Ni5Cu3In4 [P3m1, no. 156], Sn incorporated on the In sublattice (Sn_In) (next to 3 Cu, 3 In and 8 Ni), on 1 of 12 sublattice sites by DFT (r2SCAN) -> unit-cell parameter a 4.258 angstrom, c 10.61 angstrom, mean dopant-site bond length (CN = 14) 2.809 angstrom, relative change in mean atomic volume 0.093 %